formula  symmetry  functional  volume [Å³ per atom]
CuIn$_{4}$Sb  No. 12  PBEsol  23.9
Au$_{2}$Pd$_{2}$SnSb  No. 160  LDA  20.0